According to rev-vdW-DF2, the reaction Ti(N(CH3)2)3* → Ti(N(CH3)2)2* + N(CH3)2* on Si/Ti-terminated C54-TiSi2(131) (axes a < b < c) has a breaking Ti-N bond distance at the TS of 2.89 Å, a magnitude of the imaginary vibrational wavenumber at the saddle point, slab kept rigid of 48 1/cm, a total net Bader charge of the adsorbed species in the TS geometry of -0.49 e and a zero-point energy contribution to the forward activation barrier of 0.00 eV.
At the rev-vdW-DF2 level, the reaction Ti(CH3NCH2)(N(CH3)2)2(Cp)* → Ti(N(CH3)2)2(Cp)* + CH3NCH2* on Si-terminated TiSi(210) (axes b < c < a) (remark: the barrier may be too low, as DFT didn't follow the whole path) shows a breaking Ti-N bond distance at the TS of 2.99 Å, a magnitude of the imaginary vibrational wavenumber at the saddle point, slab kept rigid of 78 1/cm, a total net Bader charge of the adsorbed species in the TS geometry of -0.53 e and a zero-point energy contribution to the forward activation barrier of -0.03 eV.